| formula | space group | system | method | electron affinity [eV] |
|---|---|---|---|---|
| Al2SiTe | I-42d | (110) surface plane, 10.5-Å-thick slab | HISS | 4.34 |
| Pb2Bi2S5 | P-3m1 | sheet, 1 layer | r2SCAN+rVV10 | 5.17 |
| Nb3TeCl7 | P-3m1 | ultrathin sheet, 2L | r2SCAN+rVV10 | 4.46 |
| CsLiCd3O4 | Cm | (010) surface, 3.7 Å film | TM | 2.00 |
| La2PtN2 | I4/mmm | (110) surface, 10.5 Å film | TASK | 1.87 |
| Bi2ZnO6 | P-31m | (11-20) surface plane, 10.9-Å-thick slab | r2SCAN meta-GGA | 7.12 |
| Cd2SnBr6 | C2/m | sheet, 2 layers | SOGGA | 3.87 |
| GaAuS2 | Cc | (010) surface plane, 16.8-Å-thick slab | EV93 | 3.49 |
| Al2In3P5 | Cm | (010) surface plane, 8.1-Å-thick slab | r2SCAN meta-GGA | 3.93 |
| TiZnO3 | Cmc2_1 | (010) surface plane, 20.5-Å-thick slab | r2SCAN+rVV10 | 3.79 |
| Cu2ScYO4 | P-3m1 | (11-20) surface plane, 6.7-Å-thick slab | DFT-LDA | 2.41 |
| Zn4O3S | I-42m | (100) surface plane, 11.9-Å-thick slab | GGA-PBEsol | 4.61 |
| Zn2Hg3SeTe4 | Imm2 | (010) surface plane, 4.4-Å-thick slab | GGA-PBEsol | 3.73 |
| Zn4STe3 | I-42m | (100) surface plane, 14.7-Å-thick slab | HSE06 hybrid DFT | 3.42 |
| KP | P2_12_12_1 | (100) surface plane, 6.0-Å-thick slab | PBEsol+D3(BJ) | 1.69 |
| Pb2SeTe | Pmmn | (100) surface, 13.3 Å film | GGA-PBEsol | 4.04 |